DFT results

Q: What does HSE03 give for a Nb-for-Sc substitution (14-fold site) in Sc$_3$Mg$_5$ [Cmmm, No. 65] (site fraction 1/12)?
A: The density of states within about 0.4 eV of the Fermi level is 0.670 states/eV per atom.

Q: What does HSE06 hybrid DFT give for a neutral vacancy on the Zr sublattice in CuPd$_9$Zr$_2$ [P4/mmm, No. 123] (simulation box of 24 atoms)?
A: The density of states within about 0.4 eV of the Fermi level is 0.607 states/eV per atom.

Q: What does DFT (PBEsol) give for a neutral Rh-on-Ta antisite (next to 2 Rh and 12 Ta) in Ta5Rh [Cmmm] (36-atom cell)?
A: The density of states within about 0.4 eV of the Fermi level is 0.787 states/eV per atom.

Q: What does HSE06 hybrid DFT give for Ca2Zn3InGa4 [C222]?
A: The density of states within about 0.4 eV of the Fermi level is 0.260 states/eV per atom.